With DFT (r2SCAN), we obtain for P on In's site next to P on In's site in zinc-blende InP (F-43m) (charge 0, C1 symmetry, local vibrational mode: the 9th highest of 15 found about its light atoms, mostly of atoms other than the defect's P and P, in a phonon gap) (remark: further local modes may be missing) a fractional contribution to the mode kinetic energy from one P neighbor 2.19 Å from the defect's P of 0.57, a fractional contribution to the mode kinetic energy from one P neighbor 2.29 Å from the defect's P of 0.09, a kinetic energy fraction of the mode localized on an In atom near the defect of 0.07, a fractional contribution to the mode kinetic energy from one P neighbor 2.22 Å from the defect's P of 0.06 and a share of the mode's kinetic energy on the defect's P with the shorter distance to its nearest P of 0.04.